Calculated properties

formula, space group, system, method, remark, formation energy [eV atom⁻¹], experiment
TaCo3, P63/mmc, -, DFT-LDA, doubtful: it includes the strain energy of another functional's geometry, -0.32, -
YHfIr2, P4/mmm, -, r2SCAN meta-GGA, -, -1.00, -
Ga6 N2 P3 Sb1, Pm, -, DFT-LDA, doubtful: it includes the strain energy of another functional's geometry, -0.22, -
Mg3Rh4Ga, P4/mmm, -, HSE06 hybrid DFT, -, -0.74, -
Mo1 Pt3 Se10 Sn1, P3m1, -, r2SCAN meta-GGA, doubtful: it includes the strain energy of another functional's geometry, -0.41, -
P2 Pb1 Zn1, Aem2, -, PET-OMat-S (machine-learned potential), -, 0.01, -
Pt1 S3 Te1 Ti1, P3m1, -, DFT-LDA, doubtful: it includes the strain energy of another functional's geometry, -0.85, -
Au1 In2 Sb1, Amm2, -, OFR2, doubtful: it includes the strain energy of another functional's geometry, -0.11, -
As2 In5 N3, C2, -, HSE06 hybrid DFT, doubtful: it includes the strain energy of another functional's geometry, 0.04, -
Au5 Mn2 Si1, Pbam, -, HSE06 hybrid DFT, doubtful: it includes the strain energy of another functional's geometry, -0.15, -
Cu2 Mg1 Y2, P4/mbm, -, r2SCAN+D3(BJ), -, -0.23, -
Ni2In-type calcium dihydride, P63/mmc, input structure in space group P63/mmc, OFR2, -, -0.58, "CaH2 (Pnma): formation enthalpy -186 kJ/mol, or -0.643 eV/atom (298 K, standard heat of formation)"